Relaxed structures from a DFT study of an ordered monolayer of the phosphonic acid C18H39O3P (R-PO(OH)2 → RPO3H* + ½ H2, R = octadecyl) on bare ZrN(100)

They can include metastable forms, forms that only their symmetry keeps from distorting, and reference structures, such as a clean host or a free molecule. Many lattices were held, and may come from another functional. Learned potentials proposed many of the starting structures, and made any amorphous part.

A slab (18 C, 38 H, 8 N, 3 O, 1 P and 8 Zr atoms), relaxed in rev-vdW-DF2 with the first 8 atoms held:
76
Lattice="4.4883 0.8977 0 -0.8977 4.4883 0 0 0 54" pbc="T T F"
N 0 0 1
Zr 2.244 0.449 1
Zr -0.449 2.244 1
N 1.795 2.693 1
Zr 0 0 3.289
N 2.244 0.449 3.289
N -0.449 2.244 3.289
Zr 1.795 2.693 3.289
Zr -0.447 2.244 5.572
N 1.798 2.689 5.648
Zr 1.346 4.933 5.578
N 3.59 5.385 5.641
N -0.438 2.261 7.823
N 1.335 4.915 7.848
Zr 1.795 2.687 7.918
Zr -0.893 4.483 7.915
O 4.218 1.101 10.025
O 2.058 2.529 10.146
P 3.063 1.609 10.889
H 1.558 3.996 10.959
O 1.421 4.831 11.504
H -0.456 2.588 11.918
C 3.724 2.497 12.306
H 0.16 1.065 12.587
H 1.832 3.104 13.203
C 2.789 2.651 13.512
H 2.553 1.653 13.927
H 3.689 4.508 14.153
C 3.426 3.525 14.594
H -0.104 2.174 14.916
H 1.576 4.205 15.488
C 2.53 3.745 15.812
H 2.261 2.764 16.254
H 4.35 1.112 16.431
C 3.181 4.623 16.88
H -0.352 3.266 17.201
H 2.236 0.828 17.783
C 2.296 4.861 18.103
H 2.03 3.885 18.558
H 4.117 2.236 18.702
C 3.851 1.261 19.159
H -0.577 4.396 19.477
H 2.015 1.964 20.068
C 2.972 1.504 20.385
H 1.805 5.018 20.842
H 3.902 3.364 20.984
C 3.634 2.39 21.44
H 0.104 1.034 21.755
H 1.802 3.094 22.354
C 2.759 2.632 22.669
H 2.489 1.657 23.124
H 3.697 4.489 23.267
C 3.424 3.515 23.724
H -0.109 2.154 24.041
H 1.596 4.232 24.635
C 2.548 3.763 24.951
H 2.27 2.79 25.405
H 4.392 1.126 25.556
C 3.218 4.64 26.009
H -0.317 3.275 26.324
H 2.293 0.879 26.924
C 2.343 4.886 27.237
H 2.055 3.912 27.681
H 4.214 2.229 27.859
C 3.918 1.257 28.304
H -0.524 4.361 28.619
H 2.107 2.013 29.219
C 3.043 1.51 29.531
H 1.835 5.027 29.966
H -0.44 2.416 30.168
C 3.735 2.347 30.608
H 0.178 0.942 30.918
H 1.93 3.13 31.556
C 2.857 2.601 31.834
H 2.566 1.652 32.315
H 3.38 3.213 32.586

A slab (18 C, 38 H, 8 N, 3 O, 1 P and 8 Zr atoms), relaxed in rev-vdW-DF2 with the first 8 atoms held:
76
Lattice="4.4883 0.8977 0 -0.8977 4.4883 0 0 0 54" pbc="T T F"
N 0 0 1
Zr 2.244 0.449 1
Zr -0.449 2.244 1
N 1.795 2.693 1
Zr 0 0 3.289
N 2.244 0.449 3.289
N -0.449 2.244 3.289
Zr 1.795 2.693 3.289
N 0 0.001 5.642
N 1.794 2.691 5.648
Zr 4.038 3.143 5.573
Zr 1.348 4.935 5.579
N 4.022 3.155 7.826
Zr 1.796 2.691 7.919
N 1.365 4.925 7.852
Zr 3.587 5.383 7.917
O 0.175 0.296 10.027
O 1.611 2.449 10.152
P 1.053 1.203 10.889
H 1.518 3.975 10.938
O 1.344 4.811 11.475
H 3.882 3.382 11.971
C 0.119 1.731 12.334
H 4.021 1.742 12.634
H 1.496 3.172 13.201
C 0.931 2.279 13.514
H 1.673 1.526 13.837
H 3.684 4.186 14.324
C 0.023 2.648 14.69
H 4.031 2.628 15.087
H 1.172 4.324 15.423
C 0.753 3.377 15.818
H 1.624 2.778 16.15
H 3.433 5.105 16.669
C -0.145 3.682 17.018
H -0.497 2.729 17.463
H 1.763 0.998 17.652
C 0.538 4.524 18.096
H 1.464 4.017 18.43
H 4.093 1.695 18.964
C 0.544 0.318 19.304
H -0.657 3.846 19.769
H 1.506 2.164 19.893
C 1.209 1.202 20.359
H 2.151 0.728 20.697
H 3.858 2.844 21.227
C 0.316 1.482 21.568
H 0.027 0.521 22.039
H 1.26 3.342 22.143
C 0.972 2.381 22.615
H 1.919 1.918 22.956
H 3.619 4.019 23.48
C 0.078 2.661 23.823
H -0.208 1.7 24.296
H 1.016 4.525 24.397
C 0.731 3.563 24.869
H 1.679 3.104 25.21
H 3.376 5.196 25.736
C -0.163 3.839 26.077
H -0.447 2.877 26.549
H 1.668 1.216 26.656
C 0.487 4.741 27.126
H 1.436 4.282 27.467
H 4.031 1.886 27.992
C 0.488 0.523 28.333
H -0.699 4.046 28.796
H 1.426 2.38 28.931
C 1.139 1.413 29.391
H 2.085 0.949 29.73
H 3.789 3.048 30.257
C 0.241 1.679 30.6
H -0.054 0.712 31.051
H 1.189 3.537 31.239
C 0.901 2.559 31.66
H 1.816 2.087 32.054
H 0.226 2.746 32.51

A slab (18 C, 38 H, 8 N, 3 O, 1 P and 8 Zr atoms), relaxed in rev-vdW-DF2 with the first 8 atoms held:
76
Lattice="4.4883 0.8977 0 -0.8977 4.4883 0 0 0 54" pbc="T T F"
N 0 0 1
Zr 2.244 0.449 1
Zr -0.449 2.244 1
N 1.795 2.693 1
Zr 0 0 3.289
N 2.244 0.449 3.289
N -0.449 2.244 3.289
Zr 1.795 2.693 3.289
Zr 2.243 0.45 5.572
Zr -0.447 2.244 5.579
N 1.797 2.695 5.649
N 3.589 5.385 5.642
N 2.225 0.458 7.825
Zr 0.001 0.003 7.917
N -0.431 2.232 7.852
Zr 1.798 2.693 7.92
O 3.38 5.115 10.026
O 1.95 2.955 10.146
P 2.869 3.961 10.889
H 0.482 2.459 10.96
O -0.353 2.319 11.504
H 1.89 0.447 11.914
C 1.98 4.625 12.305
H 3.414 1.06 12.584
H 1.365 2.737 13.203
C 1.821 3.693 13.512
H 2.817 3.453 13.928
H -0.029 4.614 14.145
C 0.946 4.333 14.592
H 2.307 0.794 14.926
H 0.24 2.482 15.46
C 0.702 3.429 15.799
H 1.674 3.147 16.253
H 3.339 5.27 16.401
C -0.185 4.076 16.862
H 1.182 0.53 17.207
H 3.56 3.131 17.722
C -0.459 3.176 18.066
H 0.503 2.882 18.531
H 2.178 5.028 18.652
C 3.137 4.729 19.12
H 0.018 0.283 19.466
H 2.384 2.89 19.98
C 2.853 3.833 20.325
H 3.811 3.538 20.797
H 0.998 4.788 20.899
C 1.956 4.492 21.372
H 3.322 0.946 21.714
H 1.2 2.658 22.24
C 1.668 3.602 22.58
H 2.625 3.31 23.056
H -0.187 4.56 23.145
C 0.769 4.267 23.622
H 2.134 0.724 23.96
H 0.006 2.439 24.497
C 0.477 3.383 24.834
H 1.434 3.089 25.31
H 3.112 5.245 25.401
C -0.418 4.054 25.875
H 0.951 0.511 26.21
H 3.303 3.13 26.757
C 3.784 4.07 27.09
H 0.255 2.871 27.556
H 1.943 5.045 27.682
C 2.905 4.745 28.143
H 4.285 1.197 28.474
H 2.13 2.928 29.031
C 2.629 3.861 29.359
H 3.593 3.545 29.806
H 1.712 0.367 29.983
C 1.777 4.543 30.431
H 3.176 0.986 30.753
H 0.989 2.728 31.357
C 1.515 3.654 31.647
H 2.46 3.358 32.132
H 0.898 4.168 32.4

A slab (36 C, 76 H, 20 N, 6 O, 2 P and 20 Zr atoms), relaxed in rev-vdW-DF2 with the first 20 atoms held:
160
Lattice="0 11.6696 0 -4.4883 -0.8977 0 0 0 54" pbc="T T F"
Zr -2.244 -0.449 1
N 0 0 1
N -2.693 1.795 1
Zr -0.449 2.244 1
Zr -3.142 4.04 1
N -0.898 4.488 1
N -3.591 6.284 1
Zr -1.346 6.732 1
Zr -4.04 8.528 1
N -1.795 8.977 1
N -2.244 -0.449 3.289
Zr 0 0 3.289
Zr -2.693 1.795 3.289
N -0.449 2.244 3.289
N -3.142 4.04 3.289
Zr -0.898 4.488 3.289
Zr -3.591 6.284 3.289
N -1.346 6.732 3.289
N -4.04 8.528 3.289
Zr -1.795 8.977 3.289
N -4.485 -0.892 5.63
Zr -2.243 -0.428 5.565
Zr -0.449 2.251 5.581
Zr -3.138 4.034 5.588
N -0.895 4.484 5.648
N -3.593 6.279 5.631
Zr -1.346 6.713 5.558
Zr -4.038 8.528 5.573
N -1.795 8.978 5.612
N -2.693 1.802 5.655
N -0.457 2.253 7.843
N -1.376 6.743 7.812
Zr -1.794 8.978 7.769
N -2.217 11.208 7.835
Zr -2.685 1.789 7.937
N -3.127 4.032 7.871
Zr -0.899 4.495 7.915
Zr -3.596 6.303 7.892
N -4.038 8.53 7.875
Zr -4.475 10.76 7.882
O -3.897 6.133 10.021
O -4.258 -0.74 10.102
O -2.802 1.411 10.079
O -0.788 4.82 10.143
H -1.117 11.288 10.838
P -3.251 0.17 10.854
P -4.403 4.969 10.877
H -2.297 4.38 10.985
O -1.984 10.963 11.257
O -3.131 4.275 11.536
H -1.839 6.866 11.727
H -0.474 2.114 12.025
C -0.901 6.542 12.219
H -4.358 7.549 12.226
C -4.061 0.678 12.375
H -2.664 2.301 12.654
H -4.416 -0.225 12.905
H -1.178 5.726 12.91
C -0.259 7.718 12.96
C -3.222 1.589 13.281
H -2.106 8.793 13.263
H -3.881 6.466 13.548
H -0.44 3.742 13.657
H -2.481 0.991 13.841
C -1.263 8.421 13.876
H -0.227 10.311 13.923
C -4.105 2.389 14.24
H -2.886 4.166 14.254
H -1.693 7.69 14.589
C -0.651 9.587 14.647
H -2.502 10.666 14.945
H -0.108 2.605 14.962
C -3.367 3.495 14.992
H -0.642 5.609 15.288
H -4.286 8.328 15.253
H -0.603 0.526 15.595
H -2.546 3.063 15.596
C -1.65 10.305 15.553
C -4.295 4.308 15.893
H -3.148 6.146 15.888
C -1.034 -0.194 16.319
H -2.08 9.582 16.274
H -2.869 0.914 16.628
H -0.279 4.533 16.636
C -3.606 5.458 16.627
H -0.91 7.533 16.918
H -0.179 11.11 16.92
C -2.02 0.537 17.229
H -2.767 5.064 17.232
H -0.929 2.404 17.282
C -0.073 7.139 17.527
H -3.442 8.095 17.56
H -2.46 -0.184 17.948
C -1.384 1.693 18
H -3.198 2.84 18.286
H -0.536 6.444 18.255
C -3.901 7.392 18.284
H -0.544 1.309 18.611
H -1.222 9.442 18.571
C -2.365 2.445 18.899
H -3.063 7.001 18.894
H -1.251 4.299 18.963
C -0.386 9.05 19.183
H -3.773 10.014 19.237
H -2.829 1.734 19.612
C -1.717 3.591 19.677
H -0.848 8.343 19.901
H -3.528 4.744 19.957
C -4.229 9.302 19.954
H -1.561 11.335 20.245
H -0.886 3.195 20.291
C -2.695 4.35 20.573
H -1.582 6.204 20.631
H -3.39 8.913 20.564
H -4.117 0.248 20.911
C -0.721 10.949 20.854
H -3.161 3.643 21.288
C -2.048 5.498 21.346
C -0.083 0.432 21.627
H -3.864 6.644 21.623
H -1.176 10.237 21.572
H -1.91 1.557 21.916
H -1.217 5.105 21.963
C -3.03 6.256 22.239
H -3.732 10.818 22.238
H -1.945 8.128 22.294
C -1.069 1.176 22.527
H -0.006 3.059 22.587
H -3.491 5.548 22.956
C -2.391 7.41 23.011
H -1.52 0.46 23.242
C -0.44 2.332 23.303
H -4.224 8.519 23.316
H -2.284 3.417 23.618
H -1.546 7.027 23.615
H -4.077 1.057 23.901
C -3.375 8.146 23.921
H -2.318 10.034 23.977
C -1.429 3.051 24.219
H -0.374 4.94 24.282
H -3.812 7.426 24.64
C -2.753 9.309 24.693
H -1.855 2.322 24.936
C -0.819 4.217 24.995
H -0.104 11.303 24.989
H -2.669 5.3 25.257
H -1.905 8.939 25.3
H -4.467 2.951 25.615
C -3.75 10.031 25.6
H -2.69 0.267 25.702
C -1.831 4.943 25.883
H -0.788 6.857 25.964
H -4.191 9.301 26.305
C -3.129 -0.482 26.383
H -2.273 4.22 26.593
C -1.229 6.117 26.653
H -3.876 0.032 27.008
H -2.32 10.832 27.044
H -0.426 5.78 27.33
H -1.988 6.635 27.261

A slab (36 C, 76 H, 20 N, 6 O, 2 P and 20 Zr atoms), relaxed in rev-vdW-DF2 with the first 20 atoms held:
160
Lattice="-3.5906 6.2836 0 -6.2836 -3.5906 0 0 0 54" pbc="T T F"
Zr -6.732 -1.347 1
N -4.488 -0.898 1
Zr -2.244 -0.449 1
N 0 0 1
N -7.181 0.898 1
Zr -4.937 1.346 1
N -2.693 1.795 1
Zr -7.63 3.142 1
N -5.386 3.591 1
Zr -3.142 4.04 1
N -6.732 -1.347 3.289
Zr -4.488 -0.898 3.289
N -2.244 -0.449 3.289
Zr 0 0 3.289
Zr -7.181 0.898 3.289
N -4.937 1.346 3.289
Zr -2.693 1.795 3.289
N -7.63 3.142 3.289
Zr -5.386 3.591 3.289
N -3.142 4.04 3.289
Zr -6.726 -1.328 5.58
N -4.49 -0.898 5.641
Zr -2.259 -0.451 5.579
N 0 0.001 5.625
N -7.184 0.901 5.644
Zr -4.938 1.349 5.583
N -2.69 1.792 5.626
Zr -7.615 3.138 5.574
N -5.384 3.59 5.644
Zr -3.146 4.024 5.574
N -7.649 3.128 7.838
N -3.166 4.045 7.843
Zr -3.594 6.278 7.773
N -6.701 -1.349 7.852
Zr -4.478 -0.896 7.905
N -2.231 -0.439 7.852
Zr -7.188 0.903 7.921
N -4.937 1.346 7.886
Zr -2.688 1.807 7.877
Zr -5.389 3.579 7.933
O -4.176 -1.019 10.142
O -7.49 0.692 10.089
O -2.339 1.961 10.057
O -5.714 3.682 10.083
H -2.116 0.586 10.665
P -2.876 -1.508 10.847
H -5.648 -1.095 10.918
P -7.825 -0.573 10.872
O -1.876 -0.312 11.094
O -6.502 -1.237 11.445
H -3.602 3.218 11.99
H -8.971 1.861 12.308
C -2.554 3.315 12.328
H -7.877 3.721 12.454
C -6.875 4.174 12.503
H -6.167 3.346 12.686
H -4.431 0.562 12.905
C -8.618 1.076 13
H -2.352 2.474 13.018
H -7.54 1.256 13.165
H -2.249 -0.517 13.548
C -3.193 -1.081 13.643
H -5.312 -0.656 13.837
C -4.359 -0.097 13.793
H -6.383 -3.046 14.035
H -4.107 4.366 14.204
C -3.088 4.78 14.325
H -3.117 -1.652 14.586
H -5.577 2.354 14.648
C -9.472 2.631 14.816
H -8.456 3.056 14.927
H -3.282 1.37 14.978
C -4.188 0.737 15.068
H -2.592 4.15 15.091
H -6.29 0.989 15.524
C -5.38 1.617 15.451
H -7.347 -1.5 15.742
H -3.983 0.047 15.911
H -1.344 -0.394 16.051
C -0.35 0.089 16.135
C -6.814 -2.044 16.549
H -6.619 3.917 16.459
H -5.821 -1.56 16.637
H -4.27 3.005 16.69
C -5.159 2.351 16.779
H -3.402 5.826 16.934
C -6.353 3.185 17.246
H -7.239 2.53 17.363
H -8.286 0.128 17.47
H -4.911 1.606 17.561
H -2.288 1.232 17.77
C -1.294 1.714 17.86
H -3.909 -0.739 18.17
C -7.755 -0.419 18.275
H -6.76 0.061 18.366
H -5.195 4.568 18.443
C -6.101 3.94 18.552
H -0.761 1.167 18.664
C -3.685 -1.462 18.98
H -4.594 -2.086 19.092
H -9.218 1.758 19.204
H -5.874 3.214 19.358
H -3.233 2.862 19.494
C -2.237 3.338 19.587
H -4.824 0.919 19.891
C -8.691 1.206 20.007
H -7.693 1.68 20.1
H -2.526 -0.071 20.169
C -3.435 -0.695 20.28
H -1.708 2.786 20.389
C -4.609 0.192 20.7
H -5.52 -0.43 20.802
H -6.563 -2.898 20.928
H -3.213 -1.416 21.092
H -4.169 4.49 21.227
C -3.173 4.966 21.318
H -5.757 2.562 21.629
C -6.037 -3.448 21.734
H -8.63 3.31 21.825
H -3.458 1.576 21.904
C -4.365 0.949 22.006
H -2.644 4.417 22.123
C -5.543 1.827 22.431
H -6.453 1.202 22.522
H -7.493 -1.261 22.661
H -4.144 0.221 22.811
H -1.518 -0.156 22.95
C -0.52 0.315 23.043
H -6.682 4.195 23.338
C -6.968 -1.815 23.464
H -5.969 -1.346 23.555
C -5.31 2.575 23.745
H -4.395 3.195 23.658
H -3.586 6.045 23.847
C -6.488 3.463 24.147
H -7.403 2.844 24.224
H -8.377 0.388 24.413
H -5.109 1.844 24.553
H -2.456 1.494 24.673
C -1.45 1.945 24.775
H -4.047 -0.446 25.036
C -7.874 -0.188 25.215
H -6.867 0.261 25.326
H -5.363 4.839 25.385
C -6.275 4.217 25.46
H -0.938 1.373 25.574
C -3.871 -1.181 25.845
H -4.785 -1.801 25.898
H -9.297 2.037 26.17
H -6.081 3.49 26.274
H -3.375 3.127 26.401
C -2.37 3.573 26.519
C -8.786 1.443 26.946
H -2.777 0.2 27.133
H -7.795 1.9 27.112
C -3.671 -0.445 27.169
H -1.87 2.994 27.319
H -4.535 0.195 27.412
H -3.08 5.138 27.878
H -3.536 -1.157 28

A slab (36 C, 76 H, 20 N, 6 O, 2 P and 20 Zr atoms), relaxed in rev-vdW-DF2 with the first 20 atoms held:
160
Lattice="0 11.6696 0 -4.4883 -0.8977 0 0 0 54" pbc="T T F"
Zr -2.244 -0.449 1
N 0 0 1
N -2.693 1.795 1
Zr -0.449 2.244 1
Zr -3.142 4.04 1
N -0.898 4.488 1
N -3.591 6.284 1
Zr -1.346 6.732 1
Zr -4.04 8.528 1
N -1.795 8.977 1
N -2.244 -0.449 3.289
Zr 0 0 3.289
Zr -2.693 1.795 3.289
N -0.449 2.244 3.289
N -3.142 4.04 3.289
Zr -0.898 4.488 3.289
Zr -3.591 6.284 3.289
N -1.346 6.732 3.289
N -4.04 8.528 3.289
Zr -1.795 8.977 3.289
Zr -3.143 4.054 5.528
N -2.689 1.795 5.642
Zr -0.444 2.233 5.584
N -0.897 4.491 5.582
Zr -1.35 6.747 5.588
Zr -4.041 8.526 5.586
N -1.796 8.977 5.648
Zr -2.236 11.208 5.585
N -3.593 6.288 5.673
N -4.483 10.767 5.653
N -3.146 4.041 7.729
Zr -2.698 1.826 7.842
Zr -0.9 4.489 7.789
N -4.049 8.496 7.849
Zr -4.485 -0.874 7.914
N -2.23 -0.418 7.861
N -0.444 2.244 7.881
N -1.347 6.733 7.884
Zr -1.79 8.96 7.918
Zr -3.589 6.246 7.955
O -1.138 4.304 10.016
O -3.402 5.511 10.145
O -2.062 9.182 10.061
O -4.215 10.651 10.15
H -4.18 2.897 10.297
O -3.161 2.863 10.257
P -2.552 4.337 10.613
P -2.981 10.078 10.891
H -1.259 -0.233 10.986
O -2.115 -0.393 11.494
H -0.004 9.497 11.815
H -1.993 7.697 12.084
H -0.638 2.991 12.342
C -3.626 9.113 12.27
C -2.395 4.268 12.409
H -2.158 2.112 12.496
H -1.887 5.192 12.732
C -1.624 3.012 12.846
H -3.412 4.284 12.844
C -2.678 8.061 12.872
H -4.027 9.805 13.033
H -3.293 7.189 13.154
H -0.439 6.898 13.89
H -1.196 9.321 13.863
C -1.882 8.491 14.107
H -4.177 0.718 14.166
H -1.222 0.766 14.415
C -1.404 2.92 14.354
C -0.639 1.653 14.737
H -0.849 3.811 14.711
C -1.105 7.303 14.679
H -2.381 2.935 14.877
H -1.821 6.49 14.909
H -2.575 8.883 14.876
H -3.399 5.041 15.639
H -4.024 7.487 15.721
C -0.277 7.591 15.93
H -3.158 10.97 15.976
C -0.333 1.555 16.23
C -4.052 5.44 16.441
H -0.2 11.069 16.375
H -4.226 1.542 16.537
C -4.063 -0.613 16.61
H -0.315 5.547 16.634
H -0.935 7.99 16.725
H -1.277 1.607 16.808
H -1.863 4.002 17.368
H -2.462 6.442 17.525
C -3.218 5.653 17.704
H -2.095 9.551 17.759
C -3.648 -0.652 18.079
C -2.524 4.374 18.174
H -2.989 0.215 18.29
H -3.285 3.582 18.328
H -3.616 8.87 18.357
H -3.869 6.038 18.514
C -2.926 9.73 18.471
H -0.052 0.379 18.722
H -0.346 2.906 19.096
H -0.951 5.337 19.312
C -1.71 4.544 19.456
H -0.919 8.192 19.526
C -1.02 3.254 19.902
C -2.364 9.757 19.891
H -1.779 2.456 20.024
H -1.645 10.597 19.977
H -2.371 4.906 20.268
H -2.406 7.631 20.299
C -1.67 8.458 20.296
H -3.177 9.98 20.609
H -3.324 0.885 20.826
H -3.959 3.304 21.081
C -0.224 3.399 21.198
H -4.072 6.035 21.278
C -4.015 1.211 21.627
H -0.237 9.36 21.639
H -0.278 1.299 21.724
C -0.982 8.539 21.658
H -0.899 3.738 22.008
H -1.041 6.43 22.141
C -0.291 7.242 22.073
H -1.724 8.823 22.429
H -1.829 -0.255 22.571
H -2.492 2.153 22.844
C -3.24 1.342 22.938
H -2.639 4.844 23.037
H -3.28 7.274 23.324
C -2.539 0.052 23.362
C -4.031 6.462 23.4
H -3.285 10.904 23.431
H -3.932 1.664 23.742
C -3.337 5.172 23.833
H -4.088 4.363 23.925
H -0.25 7.677 24.19
H -0.349 10.269 24.353
H -1.052 0.99 24.624
C -1.796 0.172 24.692
H -1.18 3.691 24.827
H -1.821 6.118 25.054
H -1.833 9.726 25.144
C -1.096 10.553 25.12
C -2.577 5.313 25.151
H -2.509 0.48 25.482
C -1.891 4.027 25.608
H -2.643 3.22 25.697
H -3.277 5.65 25.94
H -3.414 8.19 26.167
H -4.165 10.589 26.457
C -0.408 10.657 26.482
H -4.236 1.635 26.642
H -0.396 4.983 26.842
C -1.149 4.178 26.937
C -4.193 8.467 26.896
H -0.419 8.525 26.95
H -1.158 10.936 27.245
C -0.473 2.887 27.395
H -1.213 2.082 27.541
H -1.863 4.519 27.711
H -3.711 8.562 27.881
H -4.419 2.125 28.343

A slab (18 C, 38 H, 12 N, 3 O, 1 P and 12 Zr atoms), relaxed in rev-vdW-DF2 with the first 12 atoms held:
84
Lattice="-3.5906 6.2836 0 -4.4883 -0.8977 0 0 0 54" pbc="T T F"
Zr -2.244 -0.449 1
N 0 0 1
Zr -4.937 1.347 1
N -2.693 1.795 1
N -5.386 3.591 1
Zr -3.142 4.04 1
N -2.244 -0.449 3.289
Zr 0 0 3.289
N -4.937 1.347 3.289
Zr -2.693 1.795 3.289
Zr -5.386 3.591 3.289
N -3.142 4.04 3.289
Zr -2.246 -0.436 5.559
Zr -4.937 1.331 5.567
N -2.695 1.795 5.64
N -5.387 3.589 5.614
Zr -3.142 4.038 5.575
N -3.59 6.281 5.636
Zr -5.386 3.589 7.775
N -5.815 5.826 7.826
N -4.958 1.354 7.851
Zr -2.699 1.798 7.904
N -3.143 4.037 7.891
Zr -3.59 6.273 7.905
O -4.288 -0.64 10.045
O -2.861 1.542 10.14
P -3.788 0.544 10.877
H -1.418 2.011 10.965
O -5.051 1.33 11.455
H -1.863 -0.351 11.812
H -7.409 4.236 12.127
C -2.846 -0.115 12.262
C -7.016 4.905 12.914
H -2.671 0.691 12.997
H -5.103 3.92 13.033
H -2.373 3.105 13.57
H -7.869 5.168 13.566
C -5.944 4.157 13.712
H -4.497 1.905 14.343
C -6.431 2.859 14.355
H -5.532 4.824 14.495
H -1.666 1.025 14.987
C -5.303 2.116 15.072
H -2.764 3.971 15.066
C -1.24 1.71 15.747
H -3.757 -0.086 15.75
H -4.856 2.786 15.834
H -4.503 5.292 16.385
C -4.577 0.109 16.468
H -2.058 1.912 16.465
H -6.59 4.202 17.14
C -4.081 5.979 17.144
H -4.153 0.795 17.228
H -3.743 3.286 17.757
H -1.309 -0.112 17.864
C -7.411 4.386 17.86
H -5.833 2.178 18.507
C -3.319 3.965 18.523
H -6.993 5.069 18.626
H -2.99 1.268 19.135
C -2.161 3.263 19.231
H -4.137 4.149 19.247
H -0.6 1.031 19.886
C -2.563 1.949 19.898
H -6.222 3.046 19.994
H -5.867 5.547 20.55
C -1.41 1.242 20.611
H -3.38 2.14 20.619
C -1.829 -0.055 21.301
H -3.47 5.285 21.292
H -5.459 1.031 21.361
H -5.17 3.536 21.938
H -2.636 0.162 22.027
C -4.278 5.505 22.015
H -2.787 3.239 22.689
C -4.72 4.209 22.694
H -3.832 6.18 22.772
H -4.487 1.479 23.358
C -3.591 3.469 23.413
H -5.529 4.432 23.416
C -4.054 2.179 24.091
H -3.137 4.141 24.164
H -3.221 1.663 24.594
H -4.83 2.384 24.848

A slab (18 C, 38 H, 12 N, 3 O, 1 P and 12 Zr atoms), relaxed in rev-vdW-DF2 with the first 12 atoms held:
84
Lattice="-3.5906 6.2836 0 -4.4883 -0.8977 0 0 0 54" pbc="T T F"
Zr -2.244 -0.449 1
N 0 0 1
Zr -4.937 1.347 1
N -2.693 1.795 1
N -5.386 3.591 1
Zr -3.142 4.04 1
N -2.244 -0.449 3.289
Zr 0 0 3.289
N -4.937 1.347 3.289
Zr -2.693 1.795 3.289
Zr -5.386 3.591 3.289
N -3.142 4.04 3.289
N -0.001 0.001 5.639
Zr -4.936 1.346 5.576
N -2.692 1.795 5.616
N -5.384 3.589 5.641
Zr -3.142 4.053 5.568
Zr -5.834 5.82 5.561
N -2.264 -0.443 7.827
Zr -2.692 1.794 7.778
Zr -4.488 -0.89 7.908
N -4.936 1.346 7.892
Zr -5.38 3.584 7.904
N -3.121 4.029 7.852
O -3.793 6.016 10.048
O -5.219 3.833 10.139
P -4.289 4.829 10.877
H -6.656 3.365 10.955
O -3.024 4.038 11.442
H -6.214 5.715 11.822
H -0.66 1.126 12.136
C -5.228 5.479 12.266
C -1.058 0.457 12.921
H -2.97 1.444 13.029
H -5.4 4.67 12.999
H -0.208 0.192 13.576
H -5.695 2.255 13.573
C -2.132 1.207 13.712
H -3.574 3.47 14.325
C -1.646 2.505 14.356
H -2.549 0.543 14.494
H -6.4 4.338 14.99
H -5.319 1.391 15.073
C -2.777 3.253 15.062
C -6.841 3.655 15.742
H -4.319 5.458 15.721
H -3.236 2.585 15.818
H -3.577 0.075 16.379
C -3.509 5.26 16.45
H -6.033 3.448 16.471
C -4.011 -0.612 17.131
H -1.499 1.169 17.099
H -3.946 4.575 17.203
H -4.355 2.082 17.744
C -0.689 0.983 17.831
H -6.794 5.478 17.863
C -4.788 1.401 18.502
H -2.275 3.187 18.468
H -1.122 0.3 18.589
H -5.128 4.098 19.116
H -3.979 1.214 19.235
C -5.954 2.1 19.2
C -5.56 3.414 19.873
H -3.037 5.221 19.851
H -1.9 2.316 19.957
H -2.268 -0.188 20.532
H -4.748 3.222 20.6
C -6.72 4.114 20.581
H -4.674 0.061 21.254
H -2.673 4.321 21.326
C -6.31 5.411 21.277
H -2.985 1.817 21.912
C -3.87 -0.154 21.984
H -5.51 5.195 22.01
H -5.378 2.103 22.639
H -4.319 -0.831 22.737
C -3.44 1.144 22.666
H -3.691 3.875 23.312
H -2.637 0.925 23.396
C -4.579 1.882 23.371
C -4.129 3.178 24.046
H -5.036 1.211 24.122
H -4.97 3.694 24.535
H -3.36 2.982 24.812

A slab (18 C, 38 H, 12 N, 3 O, 1 P and 12 Zr atoms), relaxed in rev-vdW-DF2 with the first 12 atoms held:
84
Lattice="-3.5906 6.2836 0 -4.4883 -0.8977 0 0 0 54" pbc="T T F"
Zr -2.244 -0.449 1
N 0 0 1
Zr -4.937 1.347 1
N -2.693 1.795 1
N -5.386 3.591 1
Zr -3.142 4.04 1
N -2.244 -0.449 3.289
Zr 0 0 3.289
N -4.937 1.347 3.289
Zr -2.693 1.795 3.289
Zr -5.386 3.591 3.289
N -3.142 4.04 3.289
N 0 0.001 5.62
Zr -4.942 1.36 5.565
N -2.695 1.793 5.629
N -5.385 3.593 5.647
Zr -3.138 4.029 5.564
Zr -5.834 5.833 5.578
Zr 0 0.001 7.785
N -4.951 1.333 7.843
N -3.129 4.054 7.832
Zr -2.697 1.789 7.882
Zr -5.387 3.598 7.923
N -5.835 5.832 7.895
O -2.941 1.941 10.102
O -5.102 3.372 10.083
H -1.512 1.943 10.789
P -4.232 2.369 10.846
O -5.062 1.058 11.188
H -6.989 3.773 11.617
H -4.14 5.169 12.056
C -3.741 3.068 12.43
C -3.293 4.536 12.376
H -2.934 2.425 12.824
H -2.615 -0.441 13.036
H -4.597 2.953 13.117
H -4.237 -0.102 13.644
C -7.272 4.092 13.747
C -6.921 5.577 13.839
H -6.386 3.489 14.022
H -3.545 4.751 14.516
H -1.819 1.51 14.552
C -2.736 -0.338 15.201
H -3.416 1.714 15.29
C -2.464 1.155 15.381
H -5.385 5.383 15.351
H -5.501 2.511 16.048
H -7.008 5.599 16.004
C -1.797 1.504 16.711
H -0.821 0.986 16.778
C -6.077 2.109 16.905
H -2.57 3.52 16.874
H -2.405 1.104 17.547
H -4.641 4.402 17.537
H -4.362 1.98 18.219
C -5.356 2.469 18.204
C -5.183 3.975 18.405
H -6.178 4.461 18.405
H -0.16 0.001 19.044
H -5.911 2.044 19.064
H -3.44 3.86 19.682
C -4.441 4.335 19.691
H -1.695 0.032 19.917
C -4.285 5.841 19.908
H -3.765 0.973 20.573
H -4.973 3.894 20.557
H -7.029 4.829 21.184
C -3.545 6.194 21.198
C -4.299 0.517 21.43
H -5.305 0.983 21.439
H -2.887 2.831 22.125
H -4.075 5.739 22.058
H -2.562 0.408 22.717
C -3.57 0.866 22.727
C -3.441 2.371 22.967
H -4.448 2.832 22.951
H -4.102 0.404 23.582
H -6.559 3.818 23.695
H -1.738 2.266 24.294
C -2.745 2.724 24.282
C -2.63 4.23 24.512
H -3.627 4.701 24.552
H -3.3 2.261 25.119
H -6.6 3.563 25.456
